Q: What does optB88-vdW give for a sheet of WS2 (two layers, turned 180°, S over a hollow)?
A: The ionization potential is 5.6 eV.

Q: What does DFT-r2SCAN give for hexagonal HfZrC2 [P-6m2, no. 187]?
A: The calculated band gap is 0.0 eV.

Task: estimate the DFT-PBEsol result for trigonal Y2GaN3 [P-3m1, no. 164] (remark: doubtful: it includes the strain energy of another functional's geometry).
Answer: formation energy -1.2 eV per atom

Task: estimate the PBE+D4 result for tetragonal BaAl2Ga2 [I4/mmm, no. 139] ((1,1) superlattice).
Answer: density of states within about 0.4 eV of the Fermi level 0.295 states/eV per atom

Q: What does DFT (LDA) give for a free-standing 2D crystal of Bi2SeTe2 (bilayer, 180° twist, Te on top of Bi)?
A: The binding energy of the two layers is 0.260 J/m².

Q: What does PET-MAD-S 1.6 (machine-learned potential) give for monoclinic Ta2MoWCN [Pm, no. 6] ((1,1) superlattice)?
A: The shear modulus (Hill average) is 93.77 GPa, the Young's modulus (Hill average) is 252.3 GPa, the highest zone-centre vibration of the computed cell is 654.4 cm⁻¹, the Poisson's ratio (Hill average) is 0.345, the longitudinal speed of sound in a polycrystal is 5.267 km/s and the transverse speed of sound in a polycrystal is 2.560 km/s.

Q: What does PBE+D3(BJ) give for a free-standing 2D crystal of SbNbC2 (bilayer, 180° twist, Sb on top of C)?
A: The calculated band gap is 0.4 eV.

Q: What does DFT-PBEsol give for monoclinic Mg3SbAs [P2/c, no. 13] ((2,2) superlattice)?
A: The volume is 23 Å³ per atom.

Task: estimate the DFT-PBE result for TaRuRhCo [Pmmm].
Answer: density of states within about 0.4 eV of the Fermi level 0.892 states/eV per atom

Q: What does HSE03 give for a free-standing 2D crystal of GeSSe (bilayer, 180° twist, Se on top of S) (remark: doubtful: the step to a band edge, which was taken from another method's bands, may not hold here)?
A: The electron affinity is 6.0 eV.

Task: estimate the revPBE+D3(BJ) result for a free-standing 2D crystal of diantimony triselenide.
Answer: ionization potential 5.3 eV

Q: What does DFT (LDA) give for triclinic CoCuP4 [P-1, no. 2]?
A: The density of states within about 0.4 eV of the Fermi level is 0.203 states/eV per atom.

Q: What does AM05 give for tetragonal Zn2SeTe [P-4m2, no. 115]?
A: The mean electron effective mass is 0.09 electron masses.

Q: What does DFT-PBEsol give for LiCuSb [P63mc]?
A: The density of states within about 0.4 eV of the Fermi level is 0.376 states/eV per atom.

Q: What does DFT-PBEsol give for orthorhombic Ti4CN3 [Cmmm, no. 65]?
A: The volume is 9 Å³ per atom.

Task: estimate the DFT-PBE result for trigonal In4AlGaSb6 [P3m1, no. 156] ((1,1) superlattice).
Answer: density 5.181 g/cm³, mean distance to the nearest neighbour 2.782 Å, lattice constant a 4.598 Å, lattice constant c 22.52 Å, mean distance from Ga to its 4 nearest neighbours 2.755 Å and mean distance from Al to its 4 nearest neighbours 2.754 Å